ordered Hg0.75Zn0.25S0.25Te0.75 (space group R3m) (+1.2% equibiaxial strain in (11-20)) was studied in r²SCAN, where its lattice constant c equals 11.01 Å, its density equals 7.129 g/cm³, its mean distance to the nearest neighbour equals 2.596 Å, its shortest distance from S to its first shell of neighbours equals 2.335 Å, its longest distance from S to its first shell of neighbours equals 2.711 Å and its strain normal to the (11-20) plane equals -1.138 %.

Within PBEsol, Mn2Co3Tl (space group Cmmm) (lattice parameters set to Mn2Co3Al values) is found to have a calculated band gap of 0.00 eV.